Computed values

monoclinic HfO2, Ti_{Hf}-N_{i} associate, charge +1, atom: Ti with 1 N at 2.01 Å and 7 O at 2.04 to 2.17 Å, part of the defect by HSE06 ΔSCF on r²SCAN geometries (remark: such values missed their lab check, which had only other elements) -> Ti 2p core-level binding energy shift relative to substitutional Ti on the Hf site in charge state 0 -0.54 eV